Formula; Space group; Theory; CBM effective mass [m₀]
tetragonal strontium magnesium tungstate; -; DFT-r2SCAN; 1.31
orthorhombic CsYCdSe3; No. 63; r2SCAN+rVV10; 0.60
ScGa3O6; R3; DFT-r2SCAN; 0.35
rhombohedral Ac3InO6; No. 148; DFT-r2SCAN; 0.39
monoclinic CuTeSeCl; No. 14; r2SCAN+D4; 1.06
orthorhombic Ag2HgSI2; No. 36; r2SCAN+D4; 0.29
monoclinic potassium cyanamide (K2CN2); No. 12; r2SCAN+rVV10; 0.71
orthorhombic Zr2Pt3AgSb3; No. 44; r2SCAN+rVV10; 0.74
tetragonal Li5AgAs2; No. 122; DFT-r2SCAN; 0.45
monoclinic HfSb2S5; No. 12; r2SCAN+rVV10; 0.70
rhombohedral CaMnAsH; No. 166; DFT-r2SCAN; 1.49
molybdomenite (lead selenite); -; DFT-r2SCAN; 0.54